DFT results

| Crystal | System | Theory | Remark | Result |
|---|---|---|---|---|
| Ga dangling bond with N_3 back-bonding and an added S, near the Si₃N₄/GaN interface on the polar faces | 0.6 Å into the GaN from interface 1, the Ga face, (0001), of GaN against Si3N4 | HISS | one site in one model; the defect moves or rebonds away from this site; the site was built around H, so may be tight; a lower structure may be missing; the passivant also bonds to other atoms; not checked against measurements | binding energy (positive if bound) relative to a free S atom (charge -1 before and after) 3.52 eV; binding energy (positive if bound) relative to a free S atom (Fermi level at the CBM of GaN) 3.52 eV |
| an O vacancy with added S near the interface of SiO2 on the polar faces of 4H-SiC | 0.7 Å into the amorphous SiO2 from interface 2, the C face, (000-1), of 4H-SiC against SiO2 | DFT-r2SCAN | one site in one model; not checked against measurements | binding energy (positive if bound) relative to a free S atom (charge 0 before and after) 3.59 eV; binding energy (positive if bound) relative to a free S atom (charge -1 before and after) 3.29 eV; binding energy (positive if bound) relative to a free S atom (Fermi level at the VBM of 4H-SiC) 3.59 eV; binding energy (positive if bound) relative to a free S atom (Fermi level at mid-gap of 4H-SiC) 3.59 eV; binding energy (positive if bound) relative to a free S atom (Fermi level at the CBM of 4H-SiC) 3.59 eV |
| Si dangling bond (backed by three O) with added S near the interface of SiO2 on Si0.75Ge0.25(001) strained to Si | 3.6 Å into the amorphous SiO2 from interface 2 | DFT-HSE06 | one site in one model; the site was built around H, so may be tight; a lower structure may be missing; not checked against measurements | binding energy (positive if bound) relative to a free S atom (charge 0 before and after) 3.75 eV; binding energy (positive if bound) relative to a free S atom (charge -1 before and after) 5.33 eV; binding energy (positive if bound) relative to a free S atom (Fermi level at the VBM of Si0.75Ge0.25) 3.75 eV; binding energy (positive if bound) relative to a free S atom (Fermi level at mid-gap of Si0.75Ge0.25) 4.19 eV; binding energy (positive if bound) relative to a free S atom (Fermi level at the CBM of Si0.75Ge0.25) 4.64 eV |
| V_O with added S near the a-SiO₂/a-InGaZnO₄ interface | 6.4 Å into the amorphous InGaZnO4 from interface 1 | DFT-r2SCAN | one site in one model; not checked against measurements | binding energy (positive if bound) relative to a free S atom (charge +1 before and after) 3.34 eV; binding energy (positive if bound) relative to a free S atom (charge 0 before and after) 4.53 eV |
| oxygen vacancy with an added sulfur atom near the interface of orthorhombic Hf₀.₅Zr₀.₅O₂(100) deposited on amorphous SiO₂ | 0.7 Å into the orthorhombic Hf0.5Zr0.5O2 from interface 1 | HISS | one site in one model; a lower state of another sort isn't counted; not checked against measurements | binding energy (positive if bound) relative to a free S atom (charge +2 before and after) 0.73 eV; binding energy (positive if bound) relative to a free S atom (Fermi level at mid-gap of orthorhombic Hf0.5Zr0.5O2) 0.84 eV |
| nitrogen vacancy with an added sulfur atom near the interface of Al₂O₃ deposited on GaN(0001) | 1.5 Å into the GaN from interface 1, the Ga face, (0001), of GaN against Al2O3 | HISS | one site in one model; not checked against measurements | binding energy (positive if bound) relative to a free S atom (Fermi level at the CBM of GaN) 4.09 eV |
| N vacancy with extra S near the Si₃N₄/SiO₂ interface | 1.1 Å into the amorphous SiO2 from interface 1 | DFT-r2SCAN | one site in one model; the defect moves or rebonds away from this site; its rebonding leaves an atom further out short of a bond; not checked against measurements | binding energy (positive if bound) relative to a free S atom (charge +1 before and after) 3.24 eV; binding energy (positive if bound) relative to a free S atom (charge 0 before and after) 2.53 eV; binding energy (positive if bound) relative to a free S atom (charge -1 before and after) 2.92 eV; binding energy (positive if bound) relative to a free S atom (Fermi level at the VBM of amorphous Si3N4) 3.24 eV; binding energy (positive if bound) relative to a free S atom (Fermi level at mid-gap of amorphous Si3N4) 2.75 eV; binding energy (positive if bound) relative to a free S atom (Fermi level at the CBM of amorphous Si3N4) 2.92 eV |